Simulation summary

We ran r2SCAN on ThPb (Pm3̄m, No. 221) and found that its formation energy from the elements is -0.29 eV per atom.